Computed values

cubic GaAs, substitutional oxygen impurity at the arsenic site paired with an arsenic-on-gallium antisite, charge 0, spin 1/2, about C3v symmetry, nucleus: As with 4 Ga at 2.45 to 2.48 Å, 8.31 Å from the atom with the most spin, mean of 6 alike / HSE06 (remark: this charge is never the stable one; the cell is far too small for this state; the isotropic part lacks core polarization; in a test radical the isotropic part was over 25% off the all-electron value) / A_iso(⁷⁵As): 61.2 MHz / ⁷⁵As anisotropic hyperfine constant b (A∥ = a + 2b): 2.45 MHz